Simulation summary

Q: What does transition-state theory on ωB97M(2)//PBE0-D3(BJ) give for the gas-phase reaction InF3 + H2S → InF2(SH) + HF (remark: not checked against measurements; the saddle lies below the separated products; the reactants first form a complex; the barrier from the reactants' complex may be much higher)?
A: The log10 of the reaction frequency per molecule (s⁻¹) in 100 Pa of co-reactant at 400 °C is 6.7.

Q: What does PBE0-D3(BJ) give for the gas-phase reaction Al(iPr-amd)(C2H5)2 → AlH(iPr-amd)(C2H5) + C2H4 (iPr-amd: N,N'-diisopropylacetamidinate) (remark: the same calculation in ωB97M-V missed its lab check on main-group barriers)?
A: The enthalpy barrier at 298 K for one step is 206.5 kJ/mol and the activation entropy of an individual reaction step at 298 K and 1 bar is -19 J/(mol K).

Q: What does PBE0-D3(BJ)//ωB97X-D3(BJ) give for the gas-phase ion-pair formation e⁻ + YCl2(NEtMe) → YCl(NEtMe)⁺ (rearranged) + Cl⁻ + e⁻ (remark: not checked against measurements)?
A: The thermochemical threshold at 0 K is 7.34 eV.

Task: estimate the DFT (r2SCAN) result for a Ga dangling bond (backed by three N) with added H near the interface of SiO2 on the polar faces of Al0.25Ga0.75N (0.5 Å inside Al0.25Ga0.75N from interface 1, where its (0001) metal face meets SiO2) (remark: one site in one model; a lower structure may be missing; the passivant doesn't stay bonded at the defect; the defect moves or rebonds away from this site; not checked against measurements).
Answer: E_bind(H) (relative to the isolated atom, εF at the VBM of Al0.25Ga0.75N, positive if exothermic) 3.59 eV

Task: estimate the ωB97M-V/C-PCM//B3LYP-D4 result for Si–H bond scission by HF2⁻(aq) in the Si(OSiH3)2(SiH3)–H cluster representing the native oxide of Si (microsolvated by 3 extra waters, 1 mol/L etchant, associative route) (remark: this method missed its lab check).
Answer: Gibbs free energy of the reactant complex relative to the separated reactants at 25 °C 39.2 kJ/mol, ΔG at 25 °C from the separated reactants to the first transition state (Si–O bond formation with hydrogen transfer) 82.1 kJ/mol, free energy of intermediate 1 (adduct) at 25 °C with respect to the separated reactants 75.9 kJ/mol, Gibbs energy of the second transition state relative to the separated reactants (Si-F forms, Si-O breaks and H transfer, 25 °C) 104.9 kJ/mol, ΔG of the second intermediate vs. separated reactants (adduct, 25 °C) 29.6 kJ/mol and Gibbs energy of the third transition state relative to the separated reactants (Si-H breaks and H transfer, 25 °C) 62.9 kJ/mol

Task: estimate the r2SCAN ΔSCF on r2SCAN+rVV10 geometries result for a C atom (bonded to 3 H and Al, and to Si of the surface; one of 2 alike) of intact adsorbed AlMe3 on bare β-Si3N4(0001) (coverage 0.67 per nm²) (remark: its lab check passed, but had no case like this; the surface is metastable, as it has a lower form; at best metastable, as a reacted form is lower).
Answer: C 1s BE (vs. E_vac of the adsorbate-free surface, one-point calibration to experiment) 290.30 eV

Q: What does HSE06 on r2SCAN geometries give for a Ga atom (bonded to 5 O; to 4 O without the defect; 2.37 Å from the defect) at interstitial H (charge -1; as a hydroxyl; nearest metals Ga at 2.4 Å, In at 2.6 Å, Ga at 2.7 Å, Ga at 2.9 Å and Zn at 3.1 Å) in a-InGaZnO4 obtained at a quenching rate of 3 K ps⁻¹ (remark: such values missed their lab check; a learned potential made the glass; metals trap two of the electrons, and in HSE06 such forms are almost never as stable as charge +1)?
A: The ⁷¹Ga quadrupole coupling constant (C_Q) is -19.2 MHz.

Q: What does r2SCAN ΔSCF on r2SCAN+rVV10 geometries give for a C atom (in C2H5O; bonded to 3 H and C) of reacted EtOH (split into C2H5O (on Al) and H (on N)) on bare AlN(10-10) (coverage 1.08 per nm²) (remark: not checked against measurements; other products may be lower)?
A: The core-level C 1s binding-energy shift (relative to C bonded to 3 H and C in gaseous EtOH) is -0.98 eV, the initial-state part of the C 1s shift (relative to C bonded to 3 H and C in gaseous EtOH) is 0.81 eV and the final-state (screening) part of the C 1s shift (relative to C bonded to 3 H and C in gaseous EtOH) is -1.79 eV.

Task: estimate the RPBE result for Li–Al vacancy pair in LiAl [No. 227] (remark: not checked against measurements; its lowest form is 2 × Li vacancy plus Li on Al's site).
Answer: binding energy Eb (2 × Li vacancy and Li on Al's site, positive = bound) -0.21 eV

Task: estimate the r2SCAN+rVV10 result for Gd-doped wurtzite AlN with Gd on 33.3% of cation sites ((0001) thin film, 0% epitaxial strain, one Al32Gd16N48 SQS supercell, lowest unconstrained path found for ferroelectric switching of 48 f.u.) (remark: 4f levels left out).
Answer: average volume per cation in the transition-state structure 25.84 Å^3, saddle-point c/a ratio 1.588 and calculated VBM–CBM gap (at the transition state) 2.90 eV

Task: estimate the HSE06 + transition-state theory with r2SCAN prefactors result for interstitial H in amorphous Ga-Zn oxide (Ga:Zn = 5:1) (174-atom sample no. 3) (remark: a learned potential made the glass; the activation energy is too high, to judge by measurements).
Answer: Arrhenius Ea of defect diffusivity D, charge +1, 100–400 °C 1.42 eV and log10 of the Arrhenius prefactor of the diffusivity in cm²/s for charge +1 between 100 and 400 °C -0.7

Q: What does HSE06 on r2SCAN geometries give for an O atom (neighbours Ga at 1.84 Å (which has 4 O), Zn at 1.98 Å (4 O), Zn at 2.05 Å (3 O), Zn at 2.08 Å (4 O); 2.99 Å from the defect) at an O vacancy holding two H (charge 0; as two H on metals; the missing O was bonded to 1 In, 1 Ga and 2 Zn; nearest metals Zn at 2.0 Å, Zn at 2.0 Å, Ga at 2.5 Å, In at 2.8 Å and Zn at 3.1 Å) in amorphous In-Ga-Zn-O (In:Ga:Zn = 2:1:2) (remark: such values missed their lab check; a learned potential made the glass; includes a lasting rearrangement of the glass; the sign means little, as η is near 1)?
A: The C_Q(¹⁷O) is -2.59 MHz and the quadrupole asymmetry parameter η is 0.97.

Q: What does transition-state theory on ωB97M-V//PBE0-D3(BJ) give for the gas-phase reaction Ga(hfac)3 + H2O → Ga(OH)(hfac)2 + Hhfac (hfac: hexafluoroacetylacetonato) (remark: not checked against measurements; the saddle lies below the separated products; the barrier from the reactants' complex may be much higher)?
A: The log10 of the reaction frequency per molecule (s⁻¹) in 100 Pa of co-reactant at 200 °C is -5.9, the log10 of the reaction frequency per molecule (s⁻¹) in 100 Pa of co-reactant at 300 °C is -4.5 and the log10 of the reaction frequency per molecule (s⁻¹) in 100 Pa of co-reactant at 400 °C is -3.5.

Q: What does optB88-vdW//rev-vdW-DF2 give for the reaction Rh(C2H4)2(acac)* → Rh(CH3C(O)CHC(CH2)O)(C2H4)2* + H* on Rh(111) precovered with 23.5 B per nm² (1.57 nm² cell, acac: acetylacetonate) (remark: the same calculation in rev-vdW-DF2 missed its lab check on clean surfaces' barriers; the layer has a lower arrangement that the search missed; the search may have missed a lower arrangement of the layer)?
A: The transition-state energy relative to the gas-phase reactant is -0.74 eV.

Task: estimate the PBE0-D3(BJ)/SMD//B3LYP-D4 result for the aqueous cleavage of the Si-N bond of Si(NH2)2F-NHSiH3 (a cluster model of silicon nitride) by HF2⁻ with NH4⁺ (3 further explicit waters, etchant at 1 mol/L, its parts already together, associative path) (remark: this method missed its lab check).
Answer: Gibbs free energy of the reactant complex relative to the separated reactants at 25 °C 20.2 kJ/mol, Gibbs free energy of the first transition state (Si-F bond formation) relative to the separated reactants at 25 °C 33.9 kJ/mol, free energy of intermediate 1 (adduct) at 25 °C with respect to the separated reactants -27.3 kJ/mol, relative Gibbs energy of TS2 (hydrogen transfer, 25 °C, separated reactants as zero) -14.3 kJ/mol, ΔG of the second intermediate vs. separated reactants (adduct, 25 °C) -21.0 kJ/mol and Gibbs free energy of TS3 (Si-F bond formation) relative to the separated reactants at 25 °C -5.0 kJ/mol

Task: estimate the r2SCAN+rVV10 result for a surface Ni atom (bonded to 4 Si, and to C of the adsorbate; 0.1 Å above the adsorbate-free surface's top heavy atom) beside intact adsorbed Co(CO)3(NO) on bare NiSi(010), in the setting Pnma, whose b is the shortest axis (coverage 0.89 per nm²) (remark: the thin slab distorts; the surface is metastable, as it has a lower form; partly dissociated, with a bond stretched by over 18%; a bond of the surface opens).
Answer: length of the shortest nickel–silicon bond 2.24 angstrom, length of the longest nickel–silicon bond 2.37 angstrom and Ni(surface)-C(adsorbate) bond distance 2.00 angstrom

Task: estimate the RPBE//r2SCAN+rVV10 result for the reaction N-H* + AlMe3 → N-AlMe2* + CH4 (first ligand exchange) on α-cristobalite SiO2(101) with NH2 at an areal density of 4.9 × 10¹⁴ cm⁻² (lateral cell size 1.63 nm²) (remark: r2SCAN+rVV10 missed its lab check on barriers; the surface is metastable, as it has a lower form).
Answer: activation energy Ea measured from the adsorbed state 1.18 eV, ΔE‡ relative to separated reactants 0.54 eV and ΔE‡_rev (adsorbed products → TS) 1.27 eV

Q: What does hybrid DFT (HSE06) give for a nearest-neighbor H_i–V_Al pair in corundum (Al2O3) (lowest formation energy configuration for each q) (remark: not checked against measurements)?
A: The formation enthalpy change ΔHf of the defect (q = -2, EF = E_VBM) at -1.5% hydrostatic volumetric strain is 100 meV, the formation enthalpy change ΔHf of the defect (q = -2, EF = E_VBM) at +1.5% hydrostatic volumetric strain is -113 meV, the strain-induced shift in formation energy under -2% in-plane biaxial strain on (001), q = -2, EF = E_VBM is -42 meV, the strain-induced shift in formation energy under +2% in-plane biaxial strain on (001), q = -2, EF = E_VBM is -524 meV, the change in defect formation energy at -1% strain under uniaxial stress along [100] for charge state -2, most favorable orientation, Fermi level at the VBM is -31 meV and the change in defect formation energy at +1% strain under uniaxial stress along [100] for charge state -2, most favorable orientation, Fermi level at the VBM is -108 meV.

Q: What does RPBE//rev-vdW-DF2 give for CH3O_ads → HCHO_ads + H_ads on silicon-terminated TiSi2(111) with the C54 structure (remark: not checked against measurements)?
A: The ΔrE for separately adsorbed species is 0.58 eV.

Task: estimate the a collision-limit estimate on ωB97M-V//PBE0-D3(BJ) with Lindemann falloff result for the gas-phase reaction IrH(PF3)4 → Ir(PF3)4 + H (remark: not checked against measurements).
Answer: log10 of the upper limit to the rate constant in s⁻¹ at 300 °C in 100 Pa of N2 -14.3

Task: estimate the ωB97M-V//r2SCAN+rVV10 result for AlMe3 adsorbed on fluorinated β-Ga2O3(010), with 2.9 terminal F and 8.7 bridging F per nm² (molecular adsorption, coverage 0.73 nm⁻²) (remark: not checked against measurements; partly dissociated, with a bond stretched by over 18%; the surface is metastable, as it has a lower form; at best metastable, as a reacted form is lower in r2SCAN+rVV10).
Answer: Ead with ½ E(Al2Me6) as the gas-phase reference -1.62 eV

Task: estimate the B2GP-PLYP-D3(BJ)//ωB97X-D3(BJ) result for the polar dissociation of an isolated GaH(AsH3) molecule to GaH⁻ and AsH3⁺ by electron impact (remark: not checked against measurements).
Answer: thermochemical threshold at 0 K 9.81 eV

Task: estimate the LAK on r2SCAN geometries result for an O atom (bonded to 1 In and 2 Ga; 2.60 Å from the defect) at interstitial H (charge -1; as H on metal; nearest metals Ga at 1.5 Å, Ga at 2.5 Å, In at 2.6 Å, In at 3.0 Å and In at 3.1 Å) in amorphous In-Ga-Zn oxide (In:Ga:Zn = 2:2:1) (remark: such values missed their lab check; a learned potential made the glass; usually not the lowest form at this charge; includes a lasting rearrangement of the glass).
Answer: C_Q(¹⁷O) 4.24 MHz

Task: estimate the DFT-LDA result for a perovskite cell of 8 BaTiO3 units with 7 of its barium atoms replaced by calcium (one special quasirandom structure relaxed to zero stress, space group Pm, pseudocubic a ≤ b ≤ c) (remark: the same calculation in PBEsol on the r2SCAN+rVV10 structure missed its lab check).
Answer: high-frequency dielectric constant along a 6.12, high-frequency dielectric constant along b 5.81 and electronic (ion-clamped) permittivity along c 5.87